formula  symmetry  system  theory  remark  result  measured
NbCu2  No. 227  -  HSE06  -  net magnetic moment μ 0.5 μB/atom  -
MgRuIn  No. 38  under biaxial strain of -2.4% in the (001) plane  r²SCAN+D3(BJ)  doubtful: the average over energy may be far from the value at the Fermi level itself, and can even change the other way  near-Fermi-level density of states (DOS, window half-width ≈ 0.2 eV) 0.364 states/eV per atom  -
Cd2Zn3S3Te2  R3m  -  HSE06  -  ΔEf -0.7 eV per atom  -
antiperovskite Sr3GeO  No. 62  uniaxial [010] strain of -2.4%  HSE06  doubtful: the k-mesh, or the interpolation on it, may be too coarse  theoretical direct band gap 0.822 eV  -
Al4CO4  No. 36  uniaxial [001] strain of +1.5%  r²SCAN+D4  -  effective mass of electrons 0.40 m0  -
C2H5O3Re  No. 14  at p = 1.5 GPa  r²SCAN+D3(BJ)  doubtful  effective mass of electrons 4.09 m0  -
ordered Ge0.25Sn0.75S1.5Te0.5  No. 156  -  rev-vdW-DF2  -  mean atomic volume 24 A^3/atom  -
TiWS3Se  No. 160  -  r²SCAN+rVV10  -  ΔEf -1.1 eV per atom  -
ordered WS0.5SeTe0.5  No. 156  (0001)-plane biaxial strain: +1.6%, cell clamped out of plane  HSEsol  -  theoretical direct band gap 1.049 eV  -
Fe5Co2Ni  No. 160  under biaxial strain of +3.6% in the (0001) plane  HSE06  -  net magnetic moment μ 2.5 μB/atom  -
Pb4ZnSe5  No. 166  -  PET-MAD-S 1.6 (machine-learned potential)  -  mean atomic volume 27 A^3/atom  -
SnO  Pca21  +3% uniaxial strain along [100], other dimensions held  DSH  -  theoretical bandgap 2.5 eV  unstrained SnO (P4/nmm): band gap = 0.7 eV